Calculated properties

MAX-phase Ti2GaN | PBEsol | calculated band gap: 0.00 eV
CuB3P2S2 (space group No. 115) | HSE06 | calculated band gap: 1.21 eV
Pb2Hf7O16 (space group No. 148) | r2SCAN | calculated band gap: 3.78 eV
Sb2OSeS (space group No. 12) | HSE06+D3 | calculated band gap: 1.38 eV
TiSn3O5 (space group No. 99) | r2SCAN | calculated band gap: 1.53 eV
PdO2 (palladium(IV) oxide) (space group No. 164) | DD-r2SCANH with spin-orbit coupling | calculated band gap: 2.21 eV
YGaSe3 (space group R3m) | DD-r2SCANH with spin-orbit coupling | calculated band gap: 1.18 eV
MgGaAlO4 (space group P4122) | HSE06 | calculated band gap: 5.58 eV
ordered Sn0.5Si0.5 (space group No. 186), start: r²SCAN | GW (G₀W₀@r2SCAN) | calculated band gap: 0.82 eV
titania(B) | TASK | calculated band gap: 3.61 eV; vs measured: band gap 3.0 eV (TiO2 (B), n-type)
CaMg2Sn2 (space group No. 164) | r2SCAN+rVV10 | calculated band gap: 0.00 eV
NbSe2I2 (space group No. 12) | r2SCAN+D4 | calculated band gap: 1.20 eV
Tl2GeCl6 (space group Fm-3m) | HSE06 | calculated band gap: 2.72 eV
Cs2BiTe2I (space group No. 164) | r2SCAN+rVV10 | calculated band gap: 1.28 eV
Ca2P (space group No. 166) | r2SCAN | calculated band gap: 0.00 eV
Cs2HgSnTe4 (space group I-42m) | G0W0 with spin-orbit coupling | calculated band gap: 1.49 eV
Cs2BeTiO4 (space group No. 216) | r2SCAN | calculated band gap: 4.89 eV
Si7Se12S2 (space group No. 72) | HSE06 | calculated band gap: 3.28 eV
Gd2W4O15 (space group P21/c) | HSE06 | calculated band gap: 5.48 eV
Y2CF2 (space group No. 164) | r2SCAN | calculated band gap: 1.43 eV
WTeI (space group No. 216) | HSE06 | calculated band gap: 1.63 eV
Ga2Al2C3 (space group R-3m) | HSE06 | calculated band gap: 1.11 eV
V4P7 (space group No. 115) | HSE06 | calculated band gap: 0.00 eV
BiTa3S6 (space group No. 182) | HSE06 (remark: without spin-orbit coupling) | calculated band gap: 0.16 eV
Be4TeSe3 (space group P-43m) | G0W0 with spin-orbit coupling | calculated band gap: 3.31 eV
Sr2AuP (space group No. 225) | HSE06 | calculated band gap: 0.92 eV
NaCuSiS3 (space group No. 9) | DD-RSH-CAM with spin-orbit coupling | calculated band gap: 4.31 eV
Rh2Te (space group No. 139) | r2SCAN | calculated band gap: 0.00 eV; vs measured: Rh2Te (phase not stated): band gap 0 eV (a metal, no gap)
AlRhO3 (space group No. 12) | HSE06 | calculated band gap: 3.38 eV
Cu9Be5AuSi5S20 (space group No. 82) | r2SCAN | calculated band gap: 2.23 eV
SbNOF6 (space group P21) | HSE06 | calculated band gap: 5.10 eV
MnAg2 (space group No. 139) | r2SCAN | calculated band gap: 0.00 eV